Simulation summary

Task: estimate the OFR2 result for MgZn$_{5}$S$_{3}$Se$_{3}$ (P3m1) ((0001)-plane biaxial strain: +1.2%).
Answer: average volume per atom 21.7 Å³ per atom

Q: What does DFT-LDA give for Sn2AsSe (R-3m)?
A: The average volume per atom is 24.0 Å³ per atom.

Q: What does rev-vdW-DF2 give for IrGaO$_{4}$ (I4$_{1}$md)?
A: The average volume per atom is 10.5 Å³ per atom.

Task: estimate the r²SCAN result for CdB2PbO6 (R-3) (-1.2% biaxial strain in the (10-10) plane).
Answer: average volume per atom 11.2 Å³ per atom